DFT results

r²SCAN+rVV10 predicts that one Ar atom in amorphous silicon oxycarbide with 9% C and no H (modelled as Si42C10O64) (remark: not checked against measurements; the glass is a bond-switching model; in some cells the top is approximate, as no saddle converged) has an overall permeation barrier along the optimal minimum-energy path (MEP) through the glass, referenced to the isolated gas species (5-cell median) of 0.90 eV, an E<sub>top</sub> − E<sub>gas</sub> for permeation, ZPE included (highest point of the easiest path through the glass above the free-gas level, 5-cell median) of 0.93 eV, an energy barrier for diffusion along the easiest path through the glass (highest point minus lowest-energy site, median of 5 supercells) of 1.17 eV and an E<sub>top</sub> − E<sub>site</sub> for diffusion, ZPE included (highest point of the easiest path through the glass above the lowest-energy site, 5-cell median) of 1.19 eV.
ωB97M-V//ωB97X-D3(BJ) gives the gas-phase dissociation SiCpCl3 → SiCl3 + Cp (remark: not checked against measurements) a 0 K bond dissociation energy of 3.25 eV.